Computed values

1. GeO6Te2(001) slab (space group P21/c, No. 14), outermost layer O, subsurface Te, from the bulk band edges: HSE06 E_vac − E_VBM 8.17 eV